When CrRh₃O₆ [#13] is calculated with r²SCAN+U, the E_form is -1.33 eV/atom.

When Cu₃SiO₄ [#121] is calculated with a test of r²SCAN+U's magnetic order (no splitting calculated) (remark: not an altermagnet), the mean altermagnetic spin-splitting energy calculated with the HSE06 hybrid functional is 0.000 eV.

When YW₄B [#14] is calculated with r2SCAN, the E_form is -0.14 eV/atom.

When Ru2VO5 [P21/c] is calculated with r²SCAN+U (remark: the magnetic order is undecided), the magnetic moment is 0.11 Bohr magnetons per atom.

We ran r²SCANh on SrGa₂O₃S [#148] and found that its average volume per atom is 16.2 Å³/atom.

When NiSi₂S₅ [#51] is calculated with r²SCAN+rVV10, the maximum on-site magnetic moment is 1.43 μ_B, the saturation magnetization is 0.00 T and the energy of the lowest non-ferromagnetic order relative to the ferromagnetic state is -18.6 meV per magnetic atom.

We ran r2SCAN on Ba₂CaRuSb₃ [#64] and found that its maximum on-site magnetic moment is 0.90 μ_B, its saturation magnetization is 0.00 T and its energy of the lowest non-ferromagnetic order relative to the ferromagnetic state is -24 meV per magnetic atom.

When the Ca₄MgPtSi₂ (110) surface [#140] is calculated with r2SCAN, the surface energy σ is 1.00 J/m2.

We ran r2SCAN on Ca₄Lu₂Mn₃Al₉ [#5] and found that its G-modulus is 49 GPa and its elastic modulus (E) is 117 GPa.

When Ag₂SnTe₃ [#71] is calculated with a learned potential, Reuss's bound at 300 K, on a structure that the potential relaxed and DFT didn't, the Reuss bulk modulus at room temperature from a machine-learning interatomic potential is 57.1 GPa.

When MnCrNbO₆ [#102] is calculated with r²SCAN+U, the computed band gap E_g is 1.25 eV.

We ran r²SCAN+DMFT at 600 K with a fixed double counting, paramagnetic on Nb₂MnPd [#139] (double counting: fixed, bands: r2scan, kelvin: 600) and found that its band gap of the paramagnetic state from DMFT is 0.0 eV, its DMFT mass enhancement is 1.50, its DMFT Sommerfeld coefficient per mole of formula units is 13.4 mJ/(mol K²), its maximum single-axis long-lived local moment of the paramagnetic phase from DMFT is 0.90 μ_B and its max. local √⟨m_z²⟩ (DMFT) is 2.18 μ_B.

When Sr₂Nb₂O₅ [#63] is calculated with r2SCAN, the volumetric mass density is 5.74 g/cm³, the formation energy ΔE_cp relative to the most competing phases is 53 meV per atom, the cohesive energy (E_coh) is 6.27 eV/atom and the total DOS at the Fermi energy is 0.26 per eV per atom.

Experimentally, Tb2MgS4 (MnY2S4 type) has a density of 5.15 g/cm³ (X-ray). We ran r2SCAN on Tb₂MgS₄ [#227] and found that its volumetric mass density is 4.48 g/cm³ and its formation energy ΔE_cp relative to the most competing phases is 20 meV per atom.

We ran HSE06 on BiRuO₄ [#5] and found that its computed band gap E_g is 1.90 eV.

We ran r²SCAN+rVV10 on Sn₂GeAs₄ [#2] and found that its average volume per atom is 26.6 Å³/atom.

When CdMoS2 [P-6m2] is calculated with r2SCAN, the volumetric mass density is 5.73 g/cm³, the formation energy ΔE_cp relative to the most competing phases is 86 meV per atom, the cohesive energy (E_coh) is 3.84 eV/atom and the total DOS at the Fermi energy is 0.34 per eV per atom.

We ran r2SCAN on Ca₂NiPdNH [#47] and found that its average volume per atom is 15.0 Å³/atom.

When Cu₂RuO₅ [#15] is calculated with r2SCAN, the maximum on-site magnetic moment is 0.69 μ_B and the saturation magnetization is 0.00 T.

We ran r2SCAN on CoNi3B2 [Fmm2] and found that its magnetic moment is 0.00 Bohr magnetons per atom.

We ran r²SCAN+rVV10 on Sb₂TeS₂ [#62] and found that its magnetic moment is 0.00 Bohr magnetons per atom.

We ran r²SCAN+rVV10 on K2C2N8·2H2O [P21/c] and found that its G-modulus is 11 GPa and its elastic modulus (E) is 30 GPa.

When VSi₄C₅ [#82] is calculated with PBEsol, the compression modulus is 209 GPa.

When PtVO₂ [#36] is calculated with r²SCAN+U, the average volume per atom is 11.7 Å³/atom.